Calculated properties

Compound  Space group  Method  K_0 [GPa]
AgVI3  C2/m, No. 12  r²SCAN+U+rVV10  18